Calculated properties

Calculations on triiron nitride (Fe3N) (C2221, No. 20) with r²SCAN+DMFT at 600 K with no U on the anions and a fixed double counting yield a DMFT luminous transmittance of a 10 nm thick metallic film of 20 %, a band gap in the paramagnetic state (DMFT optics) of 0.0 eV, a ratio of DMFT to DFT optical spectral weight up to 0.5 eV of 75 %, an α_DMFT(λ = 5000 nm) of 32.2 per μm, a reflectivity at 5000 nm (DMFT) of 86 % and a DMFT solar absorptance of a flat surface of 36 %.

With r²SCAN+DMFT at 600 K with a fixed double counting, we obtain for BCo4Ge (Pnma, No. 62) a DMFT luminous transmittance of a 10 nm thick metallic film of 29 %, a band gap in the paramagnetic state (DMFT optics) of 0.0 eV, a ratio of DMFT to DFT optical spectral weight up to 0.5 eV of 89 %, an α_DMFT(λ = 5000 nm) of 31.3 per μm, a reflectivity at 5000 nm (DMFT) of 86 % and a DMFT solar absorptance of a flat surface of 43 %.